Simulation summary

* rhombohedral La2Pt3Al (R-3m): DFT (PBE) calculated density 12.16 g/cm^3, atomisation energy per atom 5.80 eV atom⁻¹, DOS(E_F) 0.72 per eV per atom
* rhombohedral MgSi(OH)6 (R3): r2SCAN+rVV10 calculated density 2.65 g/cm^3, formation energy ΔE_cp relative to the most competing phases 37 meV per atom, atomisation energy per atom 4.47 eV atom⁻¹
* cubic TaRuGe (F-43m): r2SCAN meta-GGA calculated density 11.14 g/cm^3, formation energy ΔE_cp relative to the most competing phases 199 meV per atom, atomisation energy per atom 6.29 eV atom⁻¹, DOS(E_F) 1.51 per eV per atom
* tetragonal PrAu5Zn (P42/mmc): r2SCAN meta-GGA calculated density 14.57 g/cm^3, DOS(E_F) 0.362 per eV per atom
* tetragonal Ac2Pt2Pb (P4/mbm): DFT (PBE) calculated density 12.54 g/cm^3, formation energy ΔE_cp relative to the most competing phases -66 meV per atom, atomisation energy per atom 5.25 eV atom⁻¹, DOS(E_F) 0.50 per eV per atom
* tetragonal Cu3SbSe4 (I-42m): DFT (PBE) calculated density 5.58 g/cm^3, formation energy ΔE_cp relative to the most competing phases -10 meV per atom, atomisation energy per atom 3.15 eV atom⁻¹, DOS(E_F) 0.35 per eV per atom; vs experiment: density = 6 g/cm³ (298 K, pycnometric)
* hexagonal Ta4NbAs2P3 (P63/mmc): r2SCAN meta-GGA calculated density 10.70 g/cm^3, formation energy ΔE_cp relative to the most competing phases 32 meV per atom, atomisation energy per atom 6.29 eV atom⁻¹, DOS(E_F) 0.25 per eV per atom
* monoclinic Co3MnS4 (Pm): r2SCAN meta-GGA calculated density 3.97 g/cm^3, formation energy ΔE_cp relative to the most competing phases 34 meV per atom, atomisation energy per atom 4.28 eV atom⁻¹
* hexagonal TaReSi (P-62m): r2SCAN meta-GGA calculated density 14.84 g/cm^3, formation energy ΔE_cp relative to the most competing phases 22 meV per atom, atomisation energy per atom 7.25 eV atom⁻¹, DOS(E_F) 0.73 per eV per atom
* trigonal Na2AgCl3 (P-3m1): r2SCAN+rVV10 calculated density 3.38 g/cm^3, formation energy ΔE_cp relative to the most competing phases 5 meV per atom, atomisation energy per atom 3.21 eV atom⁻¹
* hydroxylborite (Mg3(BO3)(OH)3): r2SCAN+rVV10 calculated density 2.76 g/cm^3, formation energy ΔE_cp relative to the most competing phases 11 meV per atom, atomisation energy per atom 5.09 eV atom⁻¹
* double perovskite Sr2ZnWO6 (P21/c): r2SCAN meta-GGA calculated density 6.92 g/cm^3, formation energy ΔE_cp relative to the most competing phases -12 meV per atom, atomisation energy per atom 5.72 eV atom⁻¹